r2SCAN+SOC predicts that the point defect Rh_{Si}^{0} in orthorhombic MgRhSi2 [Cmcm] (supercell size: 32 atoms, reference: pure elements) (remark: doubtful: it includes the strain energy of another functional's geometry) has a formation energy E_f of 0.1 eV.
r²SCAN gives the point defect V_{Ru}^{0} (site 2 of 2) in tetragonal Nb5Ru3 [P4/mmm] (32-atom supercell) an electronic DOS in a window of about ±0.4 eV centered on the Fermi energy of 0.950 states/eV per atom.
r²SCAN gives the point defect Nb_{Rh}^{0} in cubic Nb6RhAu [Pm-3] (32-atom supercell) an electronic DOS in a window of about ±0.4 eV centered on the Fermi energy of 0.885 states/eV per atom.
PBEsol gives Ga substituting for Pt in PtNi3 [Cmmm] (1 in 8) an energy of substitution of -1.0 eV.
r2SCAN+rVV10 gives the (110) surface of TiHfCN [P4/mmm] (8.8 Å film) an E_vac − EF of 3.1 eV.
SCAN gives the point defect N_{i}^{0} in tetragonal ZrPd2Si2 [I4/mmm] (supercell size: 25 atoms, reference: pure elements) (remark: doubtful: it includes the strain energy of another functional's geometry) a formation energy E_f of 0.2 eV.
r2SCAN+SOC gives a tetragonal Nb4WMo5(110) slab [P4/mmm] (9.0-Å-thick slab) (remark: doubtful) an electronic DOS in a window of about ±0.2 eV centered on the Fermi energy of 0.707 states/eV per atom.
vdW-DF-C09 predicts that a hexagonal CaPd2Sn(10-10) slab [P63/mmc] (7.9-Å-thick slab) has an E_vac − EF of 3.2 eV.
r²SCAN gives Ir substituting for In in corundum-type In2O3 [R-3c] (1 in 12) a net spin magnetic moment per cell of 0.062 μB and a maximum site-projected spin moment of 0.037 μB.
r²SCAN predicts that the point defect Cl_{F} in a sheet of AcFBrI (1 of 9 replaced) has an energy of substitution of 3.2 eV.
LDA gives a tetragonal WCo2Pt(100) slab [I-4m2] (7.3-Å-thick slab) an E_vac − EF of 5.2 eV.
PBEsol predicts that the point defect Ni_{Pt} in tetragonal BaMgPt2In [I-4m2] (with 10% nickel) has an electronic DOS in a window of about ±0.4 eV centered on the Fermi energy of 0.489 states/eV per atom.
LDA gives tetragonal Cs2IrCl4Br2 [I4/mmm] an electronic DOS in a window of about ±0.4 eV centered on the Fermi energy of 0.806 states/eV per atom, a degree of spin polarisation around EF of -9.38 % and a maximum site-projected spin moment of 0.301 μB.
r2SCAN+SOC gives orthorhombic PtGe2 (platinum digermanide) [Pnnm] an electronic DOS in a window of about ±0.4 eV centered on the Fermi energy of 0.367 states/eV per atom.
PBEsol gives ZrV3Ni8Ga4 [Pm-3m] an electronic DOS in a window of about ±0.4 eV centered on the Fermi energy of 0.876 states/eV per atom and a mixing enthalpy with respect to Fm-3m VNi2Ga and Fm-3m ZrNi2Ga of 6.903 meV atom⁻¹.
r²SCAN predicts that a neutral Mg-on-Ni antisite in MgY2Ni [P4/mmm] (32-atom cell) has a mean radial shift ⟨Δr⟩ of the defect's first neighbours (negative if inward) of 0.150 Å and a maximum displacement of a host atom from its unrelaxed position of 0.186 Å.